{"formula": "Ti3Ta3C4Si2", "sg": "P3m1", "case": "neutral Si interstitial, 48-atom cell, from the pure elements", "xc": "r²SCAN", "remark": "doubtful: it includes the strain energy of another functional's geometry", "formation energy [eV]": 1.63}